First-principles data

r²SCAN predicts that the Σ19 (331)[1-10] symmetric tilt grain boundary in CsCl-type RuAl has a shortest Al-Al distance of 2.48 Å, a shortest Al-Ru distance of 2.33 Å and a shortest Ru-Ru distance of 2.31 Å.
r²SCAN predicts that the fcc Al Σ17[001](530) symmetric tilt GB has a shortest Al-Al distance of 2.56 Å.